DFT results

1. SiO₂(101) (α-cristobalite, 4.9 single silanols/nm²), band of the C-H stretch of CH3 bonded to Mo (one mode per cell) at the reacting site after the step O-MoCl4* + AlMe3 → O-MoMeCl3* + AlMe2Cl (earlier: MoCl5 binds at O-H and loses Cl as HCl), computational cell 1.6 nm² in area: PBEsol (remark: the product may have lower forms) bond length averaged over the stretching bonds 1.103 Å